First-principles data

LaIrAu (space group P-6m2) by r2SCAN → calculated density 12.48 g/cm^3, mean NN distance 2.831 Å, lattice parameter a 4.514 Å, cell length c 3.980 Å, average Au-site bond length (3 nearest neighbors) 2.606 Å